Simulation summary

When a neutral Co self-interstitial in Au5CoSn6 (space group P-3m1) (36-atom host supercell) is calculated with PBEsol, the DOS within ~0.4 eV of E_F is 0.473 states/eV per atom. When VCoSi (space group F-43m) is calculated with PET-OMat-S (machine-learned potential) (remark: without LO-TO splitting), the ω_max(Γ) is 356 cm⁻¹.